First-principles data

With vdW-DF-cx, we obtain for the (100) face of Co4Ni3 (No. 71) (slab thickness = 4.9 Å) a workfunction of 4.13 eV.
Calculations on the (10-10) face of Y2Pd6Sb3 (No. 189) (slab thickness = 13.1 Å) with optB86b-vdW (remark: doubtful: the cells may differ in a second way, such as a distortion that only some of them made, so their differences needn't come from the stated change) yield a workfunction of 4.08 eV.
Calculations on the (101) face of CaRuAsF (No. 129) (slab thickness = 10.8 Å) with r²SCAN yield a workfunction of 4.14 eV.
With GGA-PBEsol, we obtain for the (100) face of La5Ir2Zn5 (No. 12) (slab thickness = 17.2 Å) a workfunction of 2.71 eV.
With HSEsol, we obtain for the (010) face of orthorhombic MnCoGe (slab thickness = 5.6 Å) a workfunction of 4.53 eV.
With r²SCAN, we obtain for the (110) surface of V4Cr5 (I4/mmm) (12.2 Å film) a workfunction of 4.88 eV.
With GGA-PBEsol, we obtain for a (001) film of Ag2Cu3Al (about 13 Å thick (on the ordered crystal's own axes)) a workfunction of 4.83 eV.
With WC, we obtain for the (11-20) face of BaYPt2P2 (No. 164) (slab thickness = 8.2 Å) a workfunction of 3.28 eV.